Simulation summary

compound, case, method, remark, result
"H-covered Si(001)-2×1, strained by −3.0% in its plane", "reaction PH3(g) + H* → PH2* + H2(g) (exchange with a surface group; the two bonds swap partners) at a surface Si atom, 2.22 nm² cell", r2SCAN+rVV10, -, zero-point correction to the activation barrier (from the adsorbed state) -0.09 eV; zero-point correction to the transition-state energy (relative to the separated reactants) -0.04 eV; zero-point correction to the adsorption energy before reaction 0.05 eV; zero-point correction to the reaction energy (from the separated reactants to the separated products) -0.10 eV
amorphous SiO2 with 4.1 OH per nm², "etch step (*O)2SiF2 + NH3(g) → (*O)SiF2(NH2) + *OH (NH3 breaking the Si-O back bond; once the site has reacted with 1 HF), at the Si that starts bonded to F at 1.57, F at 1.58, O at 1.59 and O at 1.61 Å, whose 1.59 Å bond breaks, 1.45 nm² cell", r2SCAN+rVV10, "one patch of a glass that a learned potential made; one site of one small amorphous model; other bonds change too; the saddle covers only part of the step; the surface is metastable, as it has a lower form", zero-point correction to the activation barrier (from the adsorbed state) 0.03 eV; zero-point correction to the transition-state energy (relative to the separated reactants) 0.13 eV